DFT results

triclinic MgZnCdO<sub>3</sub> (magnesium zinc cadmium oxide) [No. 1] by LDA (remark: doubtful: it includes the strain energy of another functional's geometry) → enthalpy of mixing ΔH<sub>mix</sub> from the Cc end members MgZn<sub>2</sub>O<sub>3</sub> and MgCd<sub>2</sub>O<sub>3</sub> 6.216 meV atom⁻¹